Computed values

With hybrid DFT (HSE06), we obtain for a Ga dangling bond (backed by three N) with added H near the interface of Si3N4 on the polar faces of GaN (0.6 Å into the GaN from interface 1, the Ga face, (0001), of GaN against Si3N4) (remark: one site in one model; a lower structure may be missing; a form with H as a separate proton is probably lower; not checked against measurements) an E_bind(H) referenced to H interstitial 4.9 Å deep in GaN, EF at valence-band maximum of GaN, positive for binding of -2.95 eV.